Within r2SCAN+rVV10, a loss peak (mostly the antisymmetric Si-H stretch of SiH2 bonded to I and O) in the infrared difference spectrum (after less before, reacting groups only, field normal to the surface, 20 cm-1 line width) of the step O-SiH2I* + H2O → O-SiH2(OH)* + HI (earlier: SiH2I2 binds at O-H and loses I as HI) on SiO2(101) (α-cristobalite, 4.9 single silanols/nm²) (1.6 nm² cell) (remark: not checked against measurements; the product may have lower forms) is found to have an IIR lost per cell (one line of equal height) of 7.3 km/mol.